shorted Hf0.5Zr0.5O2-based FeCAP (Pca21 phase, (111) orientation) with Rh(111) electrodes, 6 cation planes thick, ordered alloy, fcc Rh strained to fit the film, abrupt single-domain model, polarization counted from cubic fluorite, with 1/2 O removed and 1/2 N added for each outermost cation at its top interface, polarized away from the top interface, at the interface that the polarization points away from by r2SCAN+rVV10 (remark: not checked against measurements) => N_contacts/A for Hf(film)–Rh(electrode) 15.5 per nm², minimum Hf(film)–Rh(electrode) interatomic distance d_min 2.75 Å, mean interfacial bond length between film Hf and electrode Rh 3.27 Å, N_contacts/A for Zr(film)–Rh(electrode) 15.5 per nm², minimum Zr(film)–Rh(electrode) interatomic distance d_min 2.90 Å, mean interfacial bond length between film Zr and electrode Rh 3.30 Å